First-principles data

DFT (r2SCAN) run on Ru₃Ti₂Al intermetallic (space group P-3m1) finished: cell volume per atom = 14.0 Å³/atom
PBEsol+DMFT run on VPbO2 (space group R-3m), +3% uniaxial strain along [1-100], other dimensions held finished: largest local d moment surviving at long times in the paramagnet = 1.958 Bohr magnetons, largest instantaneous d-shell moment m_inst = 2.170 Bohr magnetons